Computed values

Calculations on an O atom (bonded to 1 In and 2 Ga; 2.95 Å from the defect) at interstitial H (charge -1; as a hydroxyl; nearest metals Ga at 2.5 Å, Ga at 2.5 Å, Ga at 2.7 Å, Ga at 3.0 Å and Ga at 3.1 Å) in amorphous oxide of In and Ga in the atomic ratio 1:5 with HSE06 on r2SCAN geometries (remark: such values missed their lab check; a learned potential made the glass; metals trap two of the electrons, and in HSE06 such forms are almost never as stable as charge +1; includes a lasting rearrangement of the glass) yield a ¹⁷O C_Q of 5.16 MHz.
Calculations on gaseous Zn(NH2)2⁺ (doublet, cation of: diamidozinc) with ωB97X-D3(BJ) yield a Hirshfeld charge of the zinc atom of 0.74 e, a stockholder (Hirshfeld) charge on each amido group of 0.13 e, a Hirshfeld ρ_s(Zn) of -0.01 and a Hirshfeld spin population per amido ligand of 0.49.
With transition-state theory on r2SCAN+rVV10, we obtain for MoCl5 adsorbed on a full inhibitor layer of 1,2,4-triazole (bound by triazole → C2H3N3*; 2.6 per nm²), less one molecule per cell, on bare molybdenum(110) (1.54 nm² periodic slab model) (remark: not checked against measurements; with estimated vibrations) an Arrhenius activation energy of molecular desorption at 400 °C of 7.07 eV, a base-10 logarithm of the Arrhenius A factor for non-dissociative desorption in s⁻¹ at 400 °C of 18.1, a log10 of the rate constant for non-dissociative desorption in s⁻¹ at 250 °C of -50.1, a log10 of the rate constant for non-dissociative desorption in s⁻¹ at 400 °C of -34.9 and a log10 of the rate constant for non-dissociative desorption in s⁻¹ at 550 °C of -25.2.
With r2SCAN-D4//ωB97X-D3(BJ), we obtain for the gas-phase dissociative electron attachment e⁻ + SiH(NEt2) → Si(NEt2)⁻ + H (remark: not checked against measurements; a ground state's spin is unsure) a thermochemical reaction threshold ΔE(0 K) of 2.77 eV.
With r2SCAN on r2SCAN+rVV10 geometries, we obtain for a surface Si atom (bonded to 3 N, and to N of the adsorbate; 0.3 Å below the adsorbate-free surface's top heavy atom) beside reacted SiMe3(NMe2) (split into C4H11NSi (on N and Si), H (on N) and CH3 (on Si)) on clean β-Si3N4(0001) slab (θ = 0.67 nm⁻²) (remark: the surface is metastable, as it has a lower form; other products may be lower) a net Bader charge of the silicon atom in the ground state of 3.06 e and a Bader charge on Si in the core-hole state, including the charge of the hole of 2.99 e.
With r2SCAN+rVV10//rev-vdW-DF2, we obtain for solid Sn(S2CNEt2)2(Me)2 (molecular crystal, SG C2/c, 6 f.u./primitive cell) (remark: the same calculation in rev-vdW-DF2 missed its lab check on differences between like compounds) a sublimation energy excluding zero-point and thermal contributions of 148.6 kJ mol⁻¹ and an enthalpy of sublimation at 298 K of 145.0 kJ mol⁻¹.
Calculations on tricarbonyl(trimethylenemethane)ruthenium adsorbed on a full inhibitor layer of acetic acid (bound by AcOH + OH* → C2H3O2* + H2O; 0.7 per nm²) on methylated a-SiO2 representing SiOCH, with surface densities of 2.8 nm⁻² for Si-CH3 and 1.4 nm⁻² for OH (1.45 nm² periodic slab model) with transition-state theory on HSE06-D3(BJ)//r2SCAN+rVV10 (remark: not checked against measurements; one patch of a glass that a learned potential made; the slab may have a lower form; with estimated vibrations) yield a log10 of the rate constant for non-dissociative desorption in s⁻¹ at 150 °C of 11.9 and a log10 of the rate constant for non-dissociative desorption in s⁻¹ at 250 °C of 13.0.
Calculations on Mo(OH)N on β-Mo2N(001) with both Mo and N atoms in the terminating layer with rev-vdW-DF2 yield a shortest Mo-Mo bond length at the adsorbate/surface interface of 2.62 angstrom, a shortest interfacial N–Mo bond, adsorbate N to surface Mo of 1.98 angstrom, a shortest interfacial O–Mo bond, adsorbate O to surface Mo of 2.18 angstrom, a Mo–N bond length in the adsorbate of 1.79 angstrom, a Mo–O bond length in the adsorbate of 2.05 angstrom and an O–H bond length in the adsorbate of 0.97 angstrom.
With DFT-r2SCAN, we obtain for the Fe_i defect in 4H-silicon carbide (spin-polarized, total moment 3 μB at charge state +1 and 2 μB at charge state 0, not the lowest-energy structure but a metastable one at charge state +1) (remark: such energies were too low in their lab check) a vertical emission energy for recombination of a conduction band electron with the defect in charge state +1 of 1.22 eV, a vertical optical ionization energy, electron to the conduction band, initial charge state 0 of 1.89 eV, an E_em for hole capture at q = 0 (vertical, if radiative) of 0.72 eV and a vertical excitation energy from the VBM to the defect level, initial charge state +1 of 1.39 eV.
Calculations on an O atom (bonded to 1 In, 1 Ga and 2 Zn; 2.56 Å from the defect) at an O vacancy holding one H (charge -1; as H on metal; the missing O was bonded to 3 In and 1 Ga; nearest metals Ga at 2.0 Å, Ga at 2.2 Å, In at 2.3 Å, In at 2.3 Å and In at 2.9 Å) in glassy InGaZnO4 with LAK on r2SCAN geometries (remark: such values missed their lab check; a learned potential made the glass; metals trap two of the electrons, and in HSE06 such forms are almost never as stable as charge +1; includes a lasting rearrangement of the glass) yield a ¹⁷O C_Q of 2.81 MHz.
With harmonic transition-state theory on optB88-vdW//rev-vdW-DF2, we obtain for the reaction Ru(C2H5)* → Ru* + C2H5* on Ru(10-15) (remark: the same calculation in rev-vdW-DF2 missed its lab check on barriers) a log10 k_f(200 °C) in s⁻¹ of 8.9, a log10 k_f(300 °C) in s⁻¹ of 9.7, a log10 k_f(400 °C) in s⁻¹ of 10.2 and a log₁₀(k_−1/s⁻¹), reverse step, per site with θ = 1 for each reacting adsorbate, T = 300 °C of 10.0.
Calculations on the gas-phase dissociative electron attachment e⁻ + HfHF2 → HfF2 + H⁻ with r2SCAN-D4//ωB97X-D3(BJ) (remark: not checked against measurements; the spin-orbit correction may lower a closed shell slightly too much) yield a thermochemical reaction threshold ΔE(0 K) of 2.45 eV.